| crystal | symmetry | system | functional | remark | result |
|---|---|---|---|---|---|
| ZrInSn intermetallic | I4_1/amd | - | r2SCAN | - | bulk modulus 89 GPa |
| Fe7Pt intermetallic | Im-3m | - | r2SCAN | - | density 9.84 g/cm³; energy above competing phases 9 meV/atom; cohesive energy 4.91 eV/atom; states at Fermi level 0.33 per eV per atom |
| Zn3BeTe4 | P-43m | - | a photovoltaic cell's simulation (drift-diffusion, with HSE06's gap and AMSET on r²SCAN's bands) | - | cell efficiency under the laser at 638 nm 0.00 % |
| CaB2C6 | Fmm2 | - | HSE06 | - | volume 11.4 Å³/atom |
| NaPd5Si2 | I4/mmm | (114) surface | r2SCAN | - | surface energy 1.09 J/m2 |
| BaSi(PO4)2 | C2/m | - | HSE06 | with a line 80% as strong at 1092 cm⁻¹ | strongest Raman line above 50 cm⁻¹ in HSE06 400 cm⁻¹ |
| KBaPS4 (302) | Pnma | - | r2SCAN | perhaps lowered by a distortion | surface energy 0.24 J/m2 |
| Cu2CdSnTe3S | Cm | - | HSE06+D3 | - | net magnetic moment 0.00 μB/atom |
| Ca3Ni7C2 (calcium nickel carbide) | R-3m | - | r2SCAN | - | shear modulus 52 GPa; Young's modulus 137 GPa |
| BeAl2SiN4 | I-42m | - | r2SCAN | - | formation energy -1.47 eV/atom |
| FeZn | P4/mmm | - | r2SCAN | - | calculated band gap 0.00 eV |
| YP5 (yttrium phosphide) | P2_1/m | - | r2SCAN | - | volume 20.5 Å³/atom |
| Ga2GeO5 | Pnnm | - | HSE06 | - | formation energy -1.87 eV/atom |
| K2TeBr4 | I4/mmm | - | HSE06 | - | calculated band gap 2.57 eV |
| antiperovskite Na3OBr | - | - | r2SCAN | - | density 2.93 g/cm³; energy above competing phases -6 meV/atom; cohesive energy 3.04 eV/atom |
| Mn2Fe3Al4 intermetallic | I4/mmm | - | r2SCAN | - | density 5.48 g/cm³; energy above competing phases 55 meV/atom; cohesive energy 4.09 eV/atom; states at Fermi level 0.55 per eV per atom |